r2SCAN+rVV10 predicts that ordered In0.75Al0.25Sb (P-43m) has a volume of 33.2 Å³ per atom.

r2SCAN gives In3Zn2 (P6_3/mmc) an interband ε2 (3 eV) of 7.3 and an interband ε2 (5 eV) of 2.1.

r2SCAN predicts that Li2ScO2F (Pmmn) has an electron effective mass of 2.20 electron masses.

r2SCAN gives Zn2CuSr2P3 (P6_3/mmc) a field gradient Vzz (Sr) of -2.18 ×10²¹ V/m², a field gradient's asymmetry (Sr) of 0.00, a quadrupole coupling size (Sr) of 16.1 MHz, a highest NQR line (Sr) of 2.68 MHz, a field gradient Vzz (Cu) of 12.4 ×10²¹ V/m² and a field gradient's asymmetry (Cu) of 0.00.